Calculated properties

In2AlN3 [P3m1] by B1WC => calculated lowest direct band-gap energy E_dir 1.424 eV
TaVCo6 [Cmmm] by SevenNet-0 (machine-learned potential) => formation energy from the elements -0.17 eV atom⁻¹
ScZn4Al [F-43m] by DFT-r2SCAN => density of states N(E) averaged over approximately E_F ± 0.2 eV 0.444 states/eV per atom
Hg7Se3Te4 [R3m] by Stillinger-Weber (force field) => bulk modulus B_0 46 GPa